Ca5Si2Bi (No. 69), neutral vacant silicon site, supercell of 32 atoms by HSE06 -> near-Fermi-level density of states (DOS, window half-width ≈ 0.4 eV) 0.319 states/eV per atom
CaPtAuAl2 (No. 129), neutral aluminum self-interstitial, supercell of 30 atoms by HSE03 -> near-Fermi-level density of states (DOS, window half-width ≈ 0.4 eV) 0.384 states/eV per atom
orthorhombic SrCuO2, hydrogen substituting for oxygen (3-fold site), site fraction 1/16 by GGA-PBEsol -> near-Fermi-level density of states (DOS, window half-width ≈ 0.4 eV) 0.189 states/eV per atom
ordered ScSe0.25S0.75 (No. 221), neutral vacant scandium site (next to 4 S and 2 Se), supercell of 32 atoms by r²SCAN -> near-Fermi-level density of states (DOS, window half-width ≈ 0.4 eV) 0.539 states/eV per atom
ordered Sn0.4Ge0.3Si0.3 (No. 44) by BLYP -> near-Fermi-level density of states (DOS, window half-width ≈ 0.4 eV) 0.084 states/eV per atom
Ca4Zn2Al (No. 166), silicon substituting for aluminum, site fraction 1/4 by r²SCAN -> near-Fermi-level density of states (DOS, window half-width ≈ 0.4 eV) 0.647 states/eV per atom
Y2Pt8P (No. 8), neutral vacant platinum site (site 2 of 5), supercell of 33 atoms by HSE06 -> near-Fermi-level density of states (DOS, window half-width ≈ 0.4 eV) 0.369 states/eV per atom
ordered Hf0.25Zr0.5Ti0.25N (No. 99) by mBEEF -> near-Fermi-level density of states (DOS, window half-width ≈ 0.4 eV) 0.369 states/eV per atom
L12 TiCo3 (Pm-3m), Ge substituting for Ti, 25% Ge by optB86b-vdW -> near-Fermi-level density of states (DOS, window half-width ≈ 0.4 eV) 1.337 states/eV per atom, spin polarization near E_F -48.37 %, total magnetic moment per cell 10.58 μB, maximum atom-resolved spin moment 1.015 μB
Ti3WGeSi7 (No. 3) by BEEF-vdW -> near-Fermi-level density of states (DOS, window half-width ≈ 0.4 eV) 0.318 states/eV per atom
W4MoO12 (I4/mmm), neutral W vacancy, 34-atom cell by r²SCAN -> near-Fermi-level density of states (DOS, window half-width ≈ 0.4 eV) 0.210 states/eV per atom, spin polarization near E_F -3.73 %, maximum atom-resolved spin moment 1.433 μB
W2Mo5C7 (P-6m2), Si substituting for C (site 2 of 4), 14.3% Si by LDA -> near-Fermi-level density of states (DOS, window half-width ≈ 0.4 eV) 0.328 states/eV per atom
TaWCr2 (P4/mmm), neutral Cr vacancy, 32-atom cell by HSE03 -> near-Fermi-level density of states (DOS, window half-width ≈ 0.4 eV) 0.630 states/eV per atom
Fe3IrSi4 (No. 146), aluminum substituting for silicon (next to 6 Fe, 1 Ir and 6 Si), site fraction 1/16 by optB86b-vdW -> near-Fermi-level density of states (DOS, window half-width ≈ 0.4 eV) 0.773 states/eV per atom, spin polarization near E_F -3.30 %, total magnetic moment per cell 6.141 μB, maximum atom-resolved spin moment 0.858 μB
WRuIr2O8 (No. 35), neutral vacant iridium site (site 2 of 2), supercell of 24 atoms by r2SCAN+rVV10 -> near-Fermi-level density of states (DOS, window half-width ≈ 0.4 eV) 0.435 states/eV per atom
Ta7Nb7V7C12P2 (No. 1), pair arrangement: intermediate by r²SCAN -> near-Fermi-level density of states (DOS, window half-width ≈ 0.4 eV) 0.501 states/eV per atom
TaCoSi (No. 62) by AM05 -> near-Fermi-level density of states (DOS, window half-width ≈ 0.4 eV) 0.461 states/eV per atom
Sr2Au2Bi (No. 127), platinum substituting for gold, site fraction 1/12 by GGA-PBEsol -> near-Fermi-level density of states (DOS, window half-width ≈ 0.4 eV) 0.516 states/eV per atom
Ca2Ru3CoB4 (No. 115) by HSE06 -> near-Fermi-level density of states (DOS, window half-width ≈ 0.4 eV) 0.273 states/eV per atom
Cu3Au-type Ni3Sn by GGA-PBEsol -> near-Fermi-level density of states (DOS, window half-width ≈ 0.4 eV) 0.837 states/eV per atom
Y4PtAl3 (No. 25), copper substituting for platinum, site fraction 1/4 by rev-vdW-DF2 -> near-Fermi-level density of states (DOS, window half-width ≈ 0.4 eV) 0.903 states/eV per atom
AgIn5 (No. 123) by r2SCAN+SOC -> near-Fermi-level density of states (DOS, window half-width ≈ 0.4 eV) 0.417 states/eV per atom
TiFeP (No. 189) by mBEEF -> near-Fermi-level density of states (DOS, window half-width ≈ 0.4 eV) 0.616 states/eV per atom
MgLaSn (No. 194), neutral carbon interstitial defect, supercell of 36 atoms by BLYP -> near-Fermi-level density of states (DOS, window half-width ≈ 0.4 eV) 0.552 states/eV per atom
Mo6SnSe8 (No. 148), gallium substituting for tin, site fraction 1/4 by HSE06 (remark: doubtful: the cell isn't fully relaxed) -> near-Fermi-level density of states (DOS, window half-width ≈ 0.4 eV) 0.291 states/eV per atom
Zr3AlO (No. 63), neutral hydrogen interstitial defect, supercell of 30 atoms by GGA-PBEsol -> near-Fermi-level density of states (DOS, window half-width ≈ 0.4 eV) 0.585 states/eV per atom
SrAuP (No. 187), silver substituting for gold, 12.5% Ag doping by r²SCAN -> near-Fermi-level density of states (DOS, window half-width ≈ 0.4 eV) 0.203 states/eV per atom
ScZr3Zn8 (P3m1), Hf substituting for Zr (next to 12 Zn and 4 Zr), 1 in 9 by r2SCAN+SOC -> near-Fermi-level density of states (DOS, window half-width ≈ 0.4 eV) 0.862 states/eV per atom
Sc3AsS2 (No. 12) by r²SCAN -> near-Fermi-level density of states (DOS, window half-width ≈ 0.4 eV) 0.448 states/eV per atom
La2Pt2Au (No. 127), neutral hydrogen interstitial defect, supercell of 30 atoms by HSE06 -> near-Fermi-level density of states (DOS, window half-width ≈ 0.4 eV) 0.423 states/eV per atom
Sr2AuAg3Al4 (No. 21) by r²SCAN -> near-Fermi-level density of states (DOS, window half-width ≈ 0.4 eV) 0.451 states/eV per atom
V4AlC2P (P-6m2), N substituting for C, 1 in 8 by HSE12s -> near-Fermi-level density of states (DOS, window half-width ≈ 0.4 eV) 0.339 states/eV per atom